- 2H-aluminum phosphide: DFT-LDA harmonic mean of the directional hole effective masses 0.447 m_e, Voigt–Reuss–Hill shear modulus 45.49 GPa, VRH-averaged elastic modulus E 116.8 GPa, elastic stiffness c11 157.6 GPa, elastic stiffness c12 63.69 GPa
- Bi2Sb2SeTe5, ultrathin sheet: HSE06 hybrid DFT calculated band gap Eg 1.17 eV
- CoRh4Al5 in No. 83, 5 GPa: DFT (PBEsol) DOS near EF (about ±0.2 eV) 0.287 states/eV per atom
- InGa2B2N5 in No. 119: PET-MAD-S 1.6 (machine-learned potential) (remark: without LO-TO splitting) highest-frequency Γ mode without LO–TO splitting 1011 cm^-1
- CoBiSbTe4, sheet: DFT (PBE) (remark: doubtful) DOS near EF (about ±0.2 eV) 0.452 states/eV per atom
- Ga2AlPAs2 in No. 44, +2.4% strain applied along the [001] axis: r2SCAN meta-GGA calculated lowest direct bandgap 1.472 eV
- In6Sn in No. 12, +1.5% equibiaxial strain in (001): SCAN (remark: doubtful: the k-mesh, or the interpolation on it, may be too coarse) DOS near EF (about ±0.2 eV) 0.422 states/eV per atom
- BaSrTi2O6 in R3m, -2% biaxial strain in the (0001) plane: r2SCANh calculated band gap Eg 3.20 eV [measured: Ba0.5Sr0.5TiO3 (alloy, Pm-3m): optical gap 3.96 eV (film)]
- Ga8Se5S3 in P3m1: DFT-LDA (remark: doubtful: it includes the strain energy of another functional's geometry) formation enthalpy -0.63 eV/atom
- Al4ZrC4 in P-3m1: DFT (PBE) average volume per atom 11.9 A^3/atom
- Y2Au2MgSn in No. 156: r2SCAN meta-GGA average volume per atom 23.6 A^3/atom
- Mg2ZrTiO6 in Fm-3m: rigid-ion Morse (force field) average volume per atom 12.5 A^3/atom
- wolframite-type scandium tantalate: r2SCAN meta-GGA smallest first-neighbour distance of oxygen 1.896 Å, maximum first-shell O–neighbour separation r_max 2.179 Å
- TaZrSe2 in P-6m2: SevenNet-0 (machine-learned potential) Voigt–Reuss–Hill shear modulus 28.48 GPa, VRH-averaged elastic modulus E 76.34 GPa, elastic stiffness c11 95.57 GPa, elastic stiffness c12 51.03 GPa, elastic stiffness c13 42.57 GPa, elastic stiffness c33 335.2 GPa
- GeC3O8 in C2: BLYP (remark: doubtful: it includes the strain energy of another functional's geometry) formation enthalpy -0.95 eV/atom
- A-lanthanum oxide: DFT-LDA calculated lowest direct bandgap 3.815 eV [measured: La2O3 (C-form, Ia-3): optical gap 5.6 eV (film, onset of strong absorption, UV absorption edge)]